DFT results

Q: What does ωB97M-V//ωB97X-D3(BJ) give for gaseous CdI2 (name: cadmium diiodide) (remark: not checked against measurements)?
A: The adiabatic ionisation potential (AIP) is 9.44 eV and the adiabatic electron affinity (EA_a) is 1.61 eV.

Q: What does rev-vdW-DF2 give for CH₃C(CH₃)NH(ads) on Mo(110) (remark: this method missed its lab check)?
A: The adsorption energy E_ads (negative = bound) is -2.10 eV and the E_f [CH₄(g)/NH₃(g)/H₂(g) reference] is 1.03 eV.

Task: estimate the PBE0-D3(BJ) result for the gas-phase reaction Ga(allyl) → Ga + allyl.
Answer: shortest Ga–C bond distance to the departing ligand in the reactant 2.324 angstrom, longest Ga-C bond length to the leaving ligand in the reactant 2.351 angstrom, total Wiberg-Mayer bond order to the leaving ligand 1.24, QTAIM charge of the leaving ligand in the reactant -0.51 e and electronic dissociation energy to unrelaxed fragments 254 kJ/mol

Task: estimate the rev-vdW-DF2//r2SCAN+rVV10 result for the reaction SiH3Cl → SiH3* + Cl* (opening one of the surface's Si-Si bonds) on silicon (100) surface, 2×1 dimer reconstruction, with one chlorine atom on each dimer atom (A = 1.18 nm² per cell) (remark: r2SCAN+rVV10 missed its lab check on barriers).
Answer: activation barrier from the adsorbed state 2.72 eV and saddle-point energy relative to the isolated reactants 2.53 eV

Task: estimate the HSE06 hybrid DFT result for H_i in a-In-Ga-Zn-O (In:Ga:Zn = 1:1:4) (averaged over 3 sites with the hydroxyl O coordinated by 1 In and 1 Zn) (remark: a learned potential made the glass; not checked against measurements).
Answer: lowest single-hop barrier, charge +1, proton hopping to another O 0.70 eV

Task: estimate the r2SCAN meta-GGA result for vacancy-mediated Al diffusion in Ti₃SiC₂ in P6₃/mmc, hexagonal (on the Si sublattice, in a pair with one Si vacancy) (remark: this method missed its lab check; diffusion in real samples may be far faster).
Answer: E_a for diffusion, equilibrium c_v, vs. bulk Si 3.10 eV

Task: estimate the r2SCAN+rVV10 result for a 5-atom Bi cluster on monolayer h-BN (lowest form found, unreacted with the surface) (remark: this method missed its lab check).
Answer: binding energy per atom relative to isolated adatoms (positive = bound) 1.78 eV, binding energy of one atom to the rest of the adsorbed cluster, relative to an isolated adatom (positive if bound) 1.25 eV, per-atom atomization energy of the supported cluster, to free atoms and the bare surface 1.96 eV and fragmentation energy, N → 3 + 2 atoms, both fragments adsorbed 2.31 eV

Q: What does r2SCAN+rVV10//rev-vdW-DF2 give for the CN adsorbate layer on the Si termination of hexagonal MoSi₂(10-11) (in-plane cell area 1.07 nm²) (remark: not checked against measurements; the surface itself rearranges; at best metastable in rev-vdW-DF2; lies above a mixture of thinner and denser layers in rev-vdW-DF2; may be far too high, as forms that rebuild the surface were set aside)?
A: The adlayer energy of formation normalized per adsorbate, 9.4 adsorbates per nm², reference gases CH₄, NH₃ and H₂ is 2.85 eV.